Formula & System & Method & Remark & Electronic energy of the S = 1/2 state with respect to the S = 5/2 state [eV] \\
\hline
gaseous MoF2⁻ & sextet, anion of: molybdenum difluoride & r2SCAN-D4//ωB97X-D3(BJ) & the doublet is spin-contaminated, so the true gap may differ much; a ground state's spin is unsure & 0.77 \\